- TaVIr2 (I-4m2): r²SCAN+rVV10 electronic density of states near the Fermi level (within about 0.2 eV) 0.741 states/eV per atom, average electron speed at the Fermi level 3.582 10⁵ m/s
- Ti4SiC2As (#187): hybrid DFT (HSE06) E_f -0.97 eV/atom
- SnIrTe (#14): DFT (r2SCAN) lowest zone-center optical phonon frequency (negative if imaginary) 70.65 1/cm
- LaLuP2 (R-3m): DFT (PBEsol) E_f -1.55 eV/atom
- ZnCoSb (#216): hybrid DFT (HSE06) electronic density of states near the Fermi level (within about 0.2 eV) 0.494 states/eV per atom, average electron speed at the Fermi level 8.066 10⁵ m/s, Voigt–Reuss–Hill shear modulus 43.38 GPa, E_VRH 116.2 GPa, C11 176.9 GPa, C12 92.08 GPa
- Al3Cu2Sc (#191): DFT (LDA) (remark: doubtful: it includes the strain energy of another functional's geometry) E_f -0.38 eV/atom
- RbAuF6 (R-3m): DFT (r2SCAN) E_f -1.70 eV/atom
- Al3PdLa3Si2 (#189): DFT (PBEsol) bulk modulus K 82 GPa
- MoV6 (#148), ε_biax = +3% in the (0001) plane: r²SCAN+rVV10 atomic volume 13.7 Å³ per atom
- Y2Pt2Te (P-6m2): DFT (LDA) calculated band-gap energy 0.00 eV
- Ga5N4As (#160): DFT (LDA) calculated band-gap energy 0.00 eV
- MgGeS2 (#186): DFT (LDA) E_f -0.80 eV/atom